DFT results

Co2Ni2PdPt5Cu6 (space group P1, no. 1) by HSE → net moment 0.45 μB per atom
Ti3Co2Cu, (110) film, about 8 Å thick by GGA-PBEsol → net moment 0.05 μB per atom